[r2SCAN+rVV10] amorphous InGaZnO4, reaction In-O + H2O → In-OH + H-O of one molecule with one In-O bond, at one 2.27 Å bond picked as typical, with the attacked In bonded to 6 O, and the leaving O to 2 Ga, 1 Zn and 1 In at angles of 95°, 96° and 96° to the bond, with the molecule beside it, before it reacts (remark: a learned potential made the glass; other bonds change too): In(attacked)–O(leaving) distance = 2.25 Å, In(attacked)–O(molecule) distance = 3.04 Å, distance of the transferred hydrogen atom from the molecule's oxygen atom = 1.02 Å, d(O_leaving–H_transferred) = 2.90 Å
[B3LYP-D4/C-PCM with 12 explicit outer waters] aqueous [In(C7H6N2)(H2O)5]³⁺ ion, octahedral, singlet, ligand bound by 1 ring N, protonated at ring N; ligand, in any protonation state: benzimidazole: average distance between In and the coordinating ring N of the ligand = 2.189 Å, average indium–water bond length = 2.212 Å, count of donated hydrogen bonds to outer-sphere water = 9, total number of HBs accepted from the outer solvating waters = 1
[optB88-vdW//rev-vdW-DF2] elementary step Ru(acac)2* → Ru(CH3C(O)CHC(CH2)O)(acac)* + H* over Ru(10-11), acac: acetylacetonate (remark: this method puts whole depositions too far uphill): reaction energy for separately adsorbed reactants and products = -0.67 eV
[r2SCAN+rVV10] freestanding HfO2 membrane with (101) faces and 5 cation layers, derived from the tetragonal P42/nmc polymorph, indices defined for lattice constants 3.6, 3.6, 5.2 Å, nothing adsorbed (remark: not checked against measurements; it may have no barrier to the lower form; only metastable): average bond length in cation layer 1 from the surface (averaged over both surfaces) = 2.155 Å, average bond length in cation layer 2 from the surface (averaged over both surfaces) = 2.150 Å, average bond length in cation layer 3 from the surface (averaged over both surfaces) = 2.151 Å
[PBEsol (partly with r2SCAN force constants) + T-matrix and Boltzmann transport] wurtzite ZnO [P6_3mc], S on the O site (SO), defect conc. 1E20/cm³, charge 0 (remark: the same calculation in r2SCAN missed its lab check; the longest shear waves are probably too slow): mode-averaged phonon scattering rate at 0.5 THz due solely to defect-induced mass disorder = 0.00075 ns⁻¹, mode-averaged phonon scattering rate at 1 THz due solely to defect-induced mass disorder = 0.011 ns⁻¹
[HSE06 on r2SCAN geometries] amorphous oxide with a metal composition of In:Ga:Zn = 2:1:2, Zn atom (neighbours O at 1.93, 1.96, 2.03 and 2.06 Å; nearest metal Zn at 2.97 Å; 2.26 Å from the defect) at an O vacancy (charge +2; the missing O was bonded to 1 In, 1 Ga and 1 Zn; nearest metals Zn at 2.3 Å, Ga at 2.7 Å, In at 3.0 Å, In at 3.1 Å and Ga at 3.4 Å) (remark: such values missed their lab check; a learned potential made the glass): C_Q(⁶⁷Zn) = -21.7 MHz, asymmetry parameter η of the electric field gradient tensor = 0.46
[r2SCAN+rVV10] cubic In4AsP3 [P-43m], Mo interstitial (Mo(i)), alloy with an ordered atomic arrangement: nearest-neighbour Mo–P distance, charge state +4 = 2.41 Å, nearest-neighbour Mo–P distance, charge state +3 = 2.76 Å, nearest-neighbour Mo–P distance, charge state +2 = 2.70 Å, nearest-neighbour Mo–P distance, charge state +1 = 2.76 Å, nearest-neighbour Mo–P distance, charge state 0 = 2.49 Å
[transition-state theory on rev-vdW-DF2//r2SCAN+rVV10] amorphous Si3N4 with 4.3 NH2 and 4.3 NH per nm², reaction [C5H7O2]* + MoOF4 → F* + [C5H7O2]MoOF3 at a full inhibitor layer of acetylacetone (enol) (bound by Hacac + NH2* → C5H7O2* + NH3; 3.4 per nm²), less one molecule per cell,, 1.16 nm² cell, gas at 10 Pa (remark: not checked against measurements; an unconfirmed saddle; its edge-sharing tetrahedra may be unusually reactive; one patch of a glass that a learned potential made; the slab has a lower form; with estimated vibrations): log10(r_net / s⁻¹) per site at 250 °C, competing reactions neglected = -12.9, log10(r_net / s⁻¹) per site at 400 °C, competing reactions neglected = -10.1, log10(r_net / s⁻¹) per site at 550 °C, competing reactions neglected = -8.3